Computed values

Cu2InGaO4 [P-3m1] by r²SCAN -> average volume per atom 12 Å³/atom